amorphous HfO2 with 6.7 OH per nm², surface Hf atom (bonded to 6 O, and to N of the adsorbate; 3.1 Å below the adsorbate-free surface's top heavy atom) beside the adsorbed product of the step O-H* + O-Hf(NMe2)3* → (O)2Hf(NMe2)2* + HNMe2 (earlier: Hf(NMe2)4 binds at O-H and loses NMe2 as HNMe2), coverage 0.84 per nm² / PBEsol ΔSCF on r²SCAN+rVV10 geometries (remark: its lab check passed, but had no case like this; one small patch, and a learned potential made the glass; the product may have lower forms; less sure for a transition metal in a compound) / Hf 4f7/2 chemical shift referenced to the substrate's own Hf 4f7/2 line: 0.11 eV